Computed values

Ni3CoAgNb [No. 160]
functional: BEEF-vdW
formation energy per atom: -0.07 eV/atom

Zn2PtSrSi [No. 107]
functional: HSE
remark: doubtful: it includes the strain energy of another functional's geometry
formation energy per atom: -0.59 eV/atom